At the r2SCAN+rVV10 with HSE06 band edges level, ZnSnF6(01-12) [R-3] covered by Cu(110) [Fm-3m], coincidence cell 2 (remark: this method failed a lab check: a barrier's change between two metals on one substrate) shows an n-type Schottky barrier of 0.162 eV and a p-type Schottky barrier of 6.16 eV.

According to r2SCAN+rVV10 with HSE06 band edges, Fm-3m LiI(100) on Cmcm Sr3Sn2O7(100) has a valence band offset (LiI relative to Sr3Sn2O7) of 2.23 eV and a conduction band offset (LiI relative to Sr3Sn2O7) of 3.06 eV.

According to r2SCAN+rVV10, a ZnSe(110) [F-43m]/ScAlN2(110) [Pmc21] [wurtzite (10-10)] stack has an interface separation energy of 1.05 J/m2, a minimum distance across the interface d_min of 1.97 Å and an interface dipole barrier of 1.90 eV.

According to r2SCAN+rVV10 with HSE06 band edges, the LiF(100) [Fm-3m]/SrZnF4(001) [I41/a] heterointerface has a valence band offset (LiF relative to SrZnF4) of 0.590 eV and a conduction band offset (LiF relative to SrZnF4) of 4.78 eV.